{"compound": "tetragonal intermetallic HfIn", "space_group": "P4/nmm, no. 129", "method": "PBEsol", "remark": "doubtful", "c-axis Drude plasma frequency [eV]": 3.700, "ρ0 × λ (∥ c) [10⁻¹⁶ Ω m²]": 22.82}
{"compound": "VTaP2", "space_group": "P-3m1", "method": "r²SCAN", "remark": "doubtful", "c-axis Drude plasma frequency [eV]": 3.143}
{"compound": "tetragonal intermetallic Ti3MoIn2", "space_group": "P4/mmm, no. 123", "method": "r²SCAN", "remark": "doubtful", "c-axis Drude plasma frequency [eV]": 1.618, "ρ0 × λ (∥ c) [10⁻¹⁶ Ω m²]": 30.72}
{"compound": "tetragonal intermetallic ScY3Ag2", "space_group": "P4/mmm, no. 123", "method": "PBEsol", "remark": "doubtful", "c-axis Drude plasma frequency [eV]": 1.722}
{"compound": "trigonal intermetallic Y2CuAl3", "space_group": "P3m1, no. 156", "method": "r²SCAN", "remark": "doubtful", "c-axis Drude plasma frequency [eV]": 1.523}
{"compound": "tetragonal barium zinc silicide BaZnSi3", "space_group": "I4mm, no. 107", "system": "fixed BaZnAl3 cell", "method": "PBEsol", "remark": "doubtful", "c-axis Drude plasma frequency [eV]": 2.313, "ρ0 × λ (∥ c) [10⁻¹⁶ Ω m²]": 52.70}
{"compound": "tetragonal intermetallic TiAgCu", "space_group": "I4mm, no. 107", "system": "fixed ZrAgCu cell", "method": "r²SCAN", "c-axis Drude plasma frequency [eV]": 2.658, "direction-averaged ρλ [10⁻¹⁶ Ω m²]": 18.71, "in-plane ρλ product [10⁻¹⁶ Ω m²]": 16.61, "ρ0 × λ (∥ c) [10⁻¹⁶ Ω m²]": 25.05}
{"compound": "tetragonal intermetallic Mg3Ru2Ag", "space_group": "P4/mmm, no. 123", "method": "PBEsol", "c-axis Drude plasma frequency [eV]": 4.243, "direction-averaged ρλ [10⁻¹⁶ Ω m²]": 10.29, "in-plane ρλ product [10⁻¹⁶ Ω m²]": 9.121, "ρ0 × λ (∥ c) [10⁻¹⁶ Ω m²]": 13.83, "polycrystalline Poisson's ratio ν (Hill average)": 0.305}